We ran r²SCAN on Ag3NaFr4S4 (C2/m) (at a pressure of 2 GPa) and found that its largest Fr–ligand distance in the first coordination shell is 3.999 Å and its dilatation ΔV/V is -9.436 %.

When RbCaVI2Cl4 (C2) (spins ferromagnetic) is calculated with WC, the magnetization M is 0.22 Bohr magnetons per atom.

When MoKRbCl4Br2 (C2) (+2.4% strain applied along the [001] axis) is calculated with PBEsol+DMFT, the largest long-lived d-shell local moment in the paramagnetic state is 1.866 Bohr magnetons and the maximum instantaneous local moment of a d shell is 2.282 Bohr magnetons.

We ran r²SCAN on NaCs2NF6 (Fm-3m) (remark: doubtful) and found that its directional harmonic mean hole mass ⟨1/mh*⟩⁻¹ is 7.219 mₑ.

We ran PBEsol on Na2InGaSe4 (Amm2) and found that its atomic volume is 28.3 Å3/atom.

We ran PBEsol on Ga2K2As3 (P21/c) (+0.75% strain applied along the [100] axis) and found that its average electron effective mass is 0.16 mₑ.

We ran PBEsol on ordered Cd0.4Zn0.6Te (I-4m2) and found that its formation enthalpy is -0.38 eV atom⁻¹.

We ran r²SCAN on CaLaPd2Si4 (Amm2) and found that its mass density is 5.452 g/cm³, its average nearest-neighbour interatomic distance is 2.621 Å, its cell parameter a is 4.127 Å, its cell length b is 4.295 Å, its unit-cell parameter c is 17.33 Å and its average nearest-neighbor distance at the 5-coordinate Pd site is 2.450 Å.

When Ru6FeW (P4/mmm) (+1.12% [001]/[110] shear strain) is calculated with HSE06 (remark: not the ground state), the magnetization M is 0.03 Bohr magnetons per atom.

We ran TASK on C7H9NO2S (P1) (remark: doubtful) and found that its average electron effective mass is 8.36 mₑ.

We ran PBEsol on CaAu4In2Sn (R-3m) and found that its cell parameter a is 4.788 Å, its unit-cell parameter c is 25.20 Å, its mass density is 11.72 g/cm³ and its average nearest-neighbour interatomic distance is 2.909 Å.

We ran HSE06+D3(BJ) on C6H6N2O2Te (P-1) (-1% equibiaxial strain in (001)) and found that its calculated bandgap energy is 2.95 eV.

We ran MGGAC on GeSSe (Ima2) and found that its average electron effective mass is 0.59 mₑ.

We ran GFN1-xTB (tight binding) on InAl5P2As4 (P3m1) (remark: without LO-TO splitting) and found that its highest-frequency Γ mode without LO–TO splitting is 435 cm-1.

We ran PBEsol on NiPt4CrP (P4/mmm) and found that its formation enthalpy is -0.30 eV atom⁻¹.

We ran HSE06 on GaAl2P3 (Immm) (remark: doubtful: it includes the strain energy of another functional's geometry) and found that its formation enthalpy is -0.23 eV atom⁻¹.